Simulation summary

We ran DFT (PBE) on Sr₂BiNbO₆ (#123) and found that its crystallographic density D_x is 6.108 g/cc, its ⟨d_NN⟩ is 2.246 Å, its cell parameter a is 4.278 Å, its c is 8.513 Å and its mean Sr-site bond distance (CN = 12) is 3.022 Å.
Experiment gives SnP (Fm-3m) a density of 5.86 g/cm³ (NaCl type, high-pressure phase quenched to ambient, powder X-ray diffraction) and a = 5.536 Å (NaCl type, high-pressure phase quenched to ambient, powder X-ray diffraction). We ran DFT (PBE) on rock-salt SnP (Fm-3m) and found that its crystallographic density D_x is 5.703 g/cc, its ⟨d_NN⟩ is 2.793 Å, its cell parameter a is 5.586 Å and its mean P-site bond distance (CN = 6) is 2.793 Å.
We ran DFT (PBE) on Ba3Hf3Al2As2 (P-4m2) and found that its crystallographic density D_x is 5.218 g/cc, its ⟨d_NN⟩ is 2.911 Å, its cell parameter a is 4.735 Å, its c is 16.34 Å and its first-shell ⟨d⟩ at the As site is 2.565 Å.
When Cd3BiPAs2 (P-6m2) is calculated with DFT (PBEsol), the crystallographic density D_x is 5.798 g/cc, the ⟨d_NN⟩ is 2.618 Å, the cell parameter a is 4.676 Å, the c is 10.99 Å and the first-shell ⟨d⟩ at the Cd site is 2.673 Å.